Simulation summary

formula & symmetry & case & functional & remark & result \\
\hline
amorphous gallium zinc oxide with an atomic Ga:Zn ratio of 2:1 & - & O atom (of a hydroxyl; neighbours Ga at 1.88 Å (which has 5 O), Zn at 1.90 Å (4 O); H at 0.989 Å; 0.99 Å from the defect) at interstitial H (charge +1; as a hydroxyl; nearest metals Ga at 2.4 Å, Zn at 2.5 Å, Zn at 2.6 Å, Ga at 2.7 Å and Ga at 3.0 Å) & HSE06 on r²SCAN geometries & such values missed their lab check; a learned potential made the glass; includes a lasting rearrangement of the glass & ¹⁷O NMR quadrupolar coupling parameter C_Q 6.47 MHz; asymmetry parameter η of the electric field gradient tensor 0.41 \\
OH-terminated α-cristobalite SiO2(101) with 4.9 single Si-OH groups per nm² & - & band of the Si-O stretch of OH bonded to Si (mixed with the motion of the slab's own bonds; 3 modes per cell) at the reacting site after the step O-H* + SiMe3(NMe2) → O-SiMe3* + HNMe2, 1.6 nm² cell & HSE06-D3(BJ) & such values missed their lab check in r2SCAN+rVV10; the product may have lower forms & intensity-weighted mean harmonic frequency 974 cm^-1 \\
outward H diffusion at the Si-terminated h-MoSi2(10-11) surface & - & the most weakly bound atom of an adsorbed layer of 9.8 H atoms/nm² (7 per cell), with the others left on the surface, from its most stable site 2.15 to 4.3 Å deep to that up to 2.15 Å deep & rev-vdW-DF2 & not checked against measurements & overall classical barrier height (ZPE excluded) 0.38 eV; barrier zero-point correction ΔZPE -0.02 eV; rate prefactor ν at 300 °C 9.9e+12 s⁻¹ \\
near-interfacial V_O defect with one N atom added, a-ZrO2 on a-SiO2 & - & 0.3 Å into the amorphous ZrO2 from interface 1 & DFT-r2SCAN & one site in one model; a lower structure may be missing; not checked against measurements & energy gain on capture of a free N atom (positive if bound), Fermi level at the centre of the a-ZrO2 gap 4.99 eV \\
amorphous 1:1:2 indium-gallium-zinc oxide & - & O atom (bonded to 3 In and 1 Ga; 3.61 Å from the defect) at interstitial H (charge -1; as H on metal; nearest metals Zn at 1.6 Å, Ga at 1.8 Å, Zn at 2.9 Å, Ga at 3.0 Å and Ga at 3.3 Å) & DFT-r2SCAN & such values missed their lab check; a learned potential made the glass; usually not the lowest form at this charge; includes a lasting rearrangement of the glass & ¹⁷O NMR quadrupolar coupling parameter C_Q 1.98 MHz; asymmetry parameter η of the electric field gradient tensor 0.32 \\
a-Ga2O3 & - & Ga atom (bonded to 4 O; 3.60 Å from the defect) at interstitial H (charge -1; as H on metal; nearest metals Ga at 1.6 Å, Ga at 2.5 Å, Ga at 3.0 Å, Ga at 3.2 Å and Ga at 3.3 Å) & HSE06 on r²SCAN geometries & such values missed their lab check; a learned potential made the glass; usually not the lowest form at this charge; includes a lasting rearrangement of the glass & NQCC C_Q for Ga-71 9.2 MHz \\
Ag interstitial defect in hydrogenated a-C with 36 at.% H & - & charge 0, mean over cells' lowest sites & HSE06 on r²SCAN geometries & not checked against measurements; the glass is a bond-switching model; charge or spin leaves the guest in some cells; an electronic state is unsure & solution energy relative to an isolated Ag atom -0.07 eV \\
step H2O* → OH* + H* on p-cymene-precovered Ru(0001) (0.6 p-cymene/nm²) & - & 1.59 nm² cell, cymene: p-cymene & harmonic transition-state theory on r²SCAN+rVV10//rev-vdW-DF2 & the same calculation in rev-vdW-DF2 missed its lab check on clean surfaces' barriers & decadic logarithm of the forward rate coefficient in s⁻¹ at 200 °C 7.1; decadic logarithm of the forward rate coefficient in s⁻¹ at 300 °C 8.0; decadic logarithm of the forward rate coefficient in s⁻¹ at 400 °C 8.7; lg(k_rev/s⁻¹) at 300 °C, site-normalised, unit coverages 3.3 \\
HI adsorbate on the Rh(111) slab with a pre-existing adlayer of 1.9 Cp rings/nm² & - & 1.57 nm² cell & rev-vdW-DF2 & - & shortest I-Rh distance (adsorbate I, surface Rh) 2.64 angstrom; r(I–H) within the adsorbate 1.69 angstrom \\
a 3-atom Bi cluster on a free monolayer of MoS2, with one top S in 16 missing & - & lowest form found, unreacted with the surface & rev-vdW-DF2 & the same calculation in r2SCAN+rVV10 missed its lab check & average energy per atom needed to remove all atoms of the cluster from the surface to vacuum as free atoms 2.32 eV \\
4H-SiC & P63mc & interstitial C next to interstitial C, in its lowest form at each charge & DFT-HSE06 & not checked against measurements & formation energy relative to the unstrained crystal at -1.5% hydrostatic volume strain, defect charge 0 474 meV; formation energy relative to the unstrained crystal at +1.5% hydrostatic volume strain, defect charge 0 -460 meV; change in defect formation energy at -2% biaxial strain in the (001) plane for charge state 0 1609 meV; change in defect formation energy at +2% biaxial strain in the (001) plane for charge state 0 -1518 meV; change in defect formation energy at -1% strain under uniaxial stress along [100] for charge state 0, most favorable orientation 24 meV; change in defect formation energy at +1% strain under uniaxial stress along [100] for charge state 0, most favorable orientation -450 meV \\
amorphous 3:1:2 indium-gallium-zinc oxide & - & O atom (bonded to 1 Ga and 2 Zn; 3.00 Å from the defect) at an O vacancy with one H 4.0 Å away (charge -1; as H on metal; the missing O was bonded to 2 In and 2 Zn; the metals nearest to the vacant site are In at 1.3 Å, In at 1.7 Å, In at 2.8 Å, Zn at 3.8 Å and Ga at 3.8 Å) & DFT-r2SCAN & such values missed their lab check; a learned potential made the glass; metals trap two of the electrons, and in HSE06 such forms are almost never as stable as charge +1; the sign means little, as η is near 1 & ¹⁷O NMR quadrupolar coupling parameter C_Q 4.63 MHz; asymmetry parameter η of the electric field gradient tensor 0.95 \\